DFT results

Q: What does DFT-r2SCAN give for the Sc5PSe4(100) surface [I4/m, tetragonal] (12.8-Å-thick slab)?
A: The surface energy γ is 0.95 J m-2.

Task: estimate the DFT-r2SCAN result for ordered Al0.5Ga1.5Se2Te0.5S0.5 [Pm, monoclinic].
Answer: mean atomic volume 28.3 Å3/atom

Q: What does DFT-PBEsol give for the (110) surface of ZrTaRu [I4mm] (11.3 Å film)?
A: The surface energy γ is 2.40 J m-2.

Q: What does DFT-HSE06 give for the BeZnTe2(010) surface [Pmc2_1, orthorhombic] (14.3-Å-thick slab)?
A: The computed electronic band gap is 2.61 eV.

Task: estimate the DFT-r2SCAN result for the KTl2Br3(010) surface [Immm, orthorhombic] (6.5-Å-thick slab).
Answer: conduction band minimum below the vacuum level 1.88 eV

Q: What does DFT-HSE06 give for KGaSe2 [C2/c, monoclinic]?
A: The computed direct band gap is 3.383 eV.

Q: What does rev-vdW-DF2 give for AsP5 [Cm, monoclinic] (remark: doubtful: the gap is so narrow that the bands may be inverted)?
A: The hole effective mass (harmonic mean over directions) is 0.425 m_e.

Task: estimate the DFT-PBEsol result for Mg8RhAu3 [C2/m, monoclinic].
Answer: mean density of states in a window of roughly ±0.4 eV centred on EF 0.326 states/eV per atom and mixing energy relative to Mg2Rh and Mg2Au in the I4/mmm structure 8.878 meV/atom

Q: What does r2SCAN+D4 give for neutral P_I in Ba2PI [R-3m, rhombohedral] (cell size N_atoms = 28)?
A: The total magnetic moment per cell is 2 μB and the largest on-site spin moment is 0.951 μB.

Task: estimate the DFT-PBEsol result for Fe2Hf3Si4 [C2/m, monoclinic].
Answer: mean density of states in a window of roughly ±0.4 eV centred on EF 0.528 states/eV per atom

Q: What does DFT-PBEsol give for Cd_Tl in thallium monotelluride [C2/c, monoclinic] (1 of 16 replaced)?
A: The ΔE_sub is 0.15 eV.

Task: estimate the SevenNet-l3i5 (machine-learned potential) result for ordered LaP0.8As0.2 [Immm, orthorhombic].
Answer: isotropic shear modulus μ (Hill approximation) 36.79 GPa, Young's modulus E in the Hill approximation 94.37 GPa, isotropic Poisson ratio (VRH) 0.283, polycrystalline longitudinal elastic wave velocity vl 4.789 km s⁻¹, shear sound speed (polycrystalline) 2.636 km s⁻¹ and Debye temperature derived from elastic moduli 288.0 K

Task: estimate the DFT-PBEsol result for Cu3IrIn8 [Pm-3m] (remark: doubtful).
Answer: mean density of states in a window of roughly ±0.4 eV centred on EF 0.407 states/eV per atom, isotropic shear modulus μ (Hill approximation) 35.01 GPa, Young's modulus E in the Hill approximation 91.65 GPa, mixing energy relative to IrIn2 and CuIn2 in the Fm-3m structure -2.126 meV/atom, isotropic Poisson ratio (VRH) 0.309 and polycrystalline longitudinal elastic wave velocity vl 3.809 km s⁻¹

Task: estimate the DFT-r2SCAN result for neutral V_Ag in Ba4AgZn3 [Pmm2, orthorhombic] (32-atom cell, chemical potentials of the pure elements).
Answer: E_form 0.93 eV

Task: estimate the r2SCAN+SOC result for a neutral Au vacancy (next to 1 Au, 4 Ca, 3 In and 3 Pd) in Ca2PdAu3In2 [P3m1] (32-atom cell).
Answer: mean density of states in a window of roughly ±0.4 eV centred on EF 0.432 states/eV per atom

Task: estimate the DFT-PBEsol result for neutral V_Br (4-fold site) in a sheet of Y2OBr2 (cell size N_atoms = 20) (remark: doubtful).
Answer: work function Φ 3.88 eV

Task: estimate the rMS-RPBEl result for neutral Hf_Cu in HfRh2Cu [P4/mmm, tetragonal] (cell size N_atoms = 32).
Answer: mean density of states in a window of roughly ±0.4 eV centred on EF 0.501 states/eV per atom

Task: estimate the SevenNet-0 (machine-learned potential) result for Ca2MgTe2S [Immm, orthorhombic].
Answer: formation energy from the elements -1.50 eV/atom

Q: What does DFT-r2SCAN give for the ThCd2(11-20) surface [P6/mmm, hexagonal] (12.5-Å-thick slab) (remark: doubtful)?
A: The mean density of states in a window of roughly ±0.2 eV centred on EF is 0.855 states/eV per atom.

Q: What does HISS give for CaAsP [Pm, monoclinic] (remark: doubtful: the cells may differ in a second way, such as a distortion that only some of them made, so their differences needn't come from the stated change)?
A: The mixing energy relative to CaAs2 and CaP2 in the P21/m structure is 25.12 meV/atom.

Q: What does DFT-r2SCAN give for the Ta5W(101) surface [P4/mmm, tetragonal] (12.4-Å-thick slab)?
A: The work function Φ is 3.82 eV.

Q: What does DFT-HSE06 give for neutral V_N (6-fold site) in Zr4N5 [C2/m, monoclinic] (cell size N_atoms = 27)?
A: The mean density of states in a window of roughly ±0.4 eV centred on EF is 0.220 states/eV per atom.

Task: estimate the MACE-MPA-0 (machine-learned potential) result for La3Pt2NiZnSn2 [Amm2, orthorhombic].
Answer: bulk modulus 79 GPa

Q: What does DFT-PBEsol give for PdNi5 [P-6m2]?
A: The single-crystal elastic constant C13 is 149.7 GPa, the single-crystal elastic constant C33 is 355.8 GPa, the single-crystal elastic constant C44 is 58.54 GPa, the largest on-site spin moment is 0.717 μB, the isotropic Poisson ratio (VRH) is 0.342 and the polycrystalline longitudinal elastic wave velocity vl is 5.729 km s⁻¹.

Q: What does r2SCAN+SOC give for neutral V_Cu in NbCuAl2 [P4/mmm, tetragonal] (cell size N_atoms = 32)?
A: The mean density of states in a window of roughly ±0.4 eV centred on EF is 0.286 states/eV per atom.

Q: What does SG4 give for ordered In0.2Ga0.6Al0.2P0.6As0.4 [C222, orthorhombic]?
A: The mean atomic volume is 22.0 Å3/atom.

Q: What does TASK give for FePd4Pt4 [C2/m, monoclinic]?
A: The mean density of states in a window of roughly ±0.4 eV centred on EF is 0.924 states/eV per atom, the degree of spin polarisation around EF is -19.21 % and the largest on-site spin moment is 3.645 μB.

Task: estimate the DFT-r2SCAN result for ordered ZrIn0.5Ga0.5 [P4/mmm, tetragonal].
Answer: mean atomic volume 20.3 Å3/atom

Task: estimate the DFT-HSE06 result for the CsVSe2(001) surface [C2/c, monoclinic] (8.0-Å-thick slab).
Answer: computed electronic band gap 1.73 eV

Q: What does DFT-r2SCAN give for Ga_Al in Fe3Co4Al [P4/mmm, tetragonal] (1 of 4 replaced)?
A: The mean density of states in a window of roughly ±0.4 eV centred on EF is 0.226 states/eV per atom, the degree of spin polarisation around EF is 28.50 %, the total magnetic moment per cell is 59.85 μB and the largest on-site spin moment is 3.084 μB.

Q: What does HSE03 give for VRu2Zn [Immm]?
A: The mean density of states in a window of roughly ±0.4 eV centred on EF is 0.686 states/eV per atom.

Task: estimate the MEAM (force field) result for the Pt3Ni4(11-20) surface [R-3m, rhombohedral] (5.3-Å-thick slab).
Answer: surface energy γ 1.94 J m-2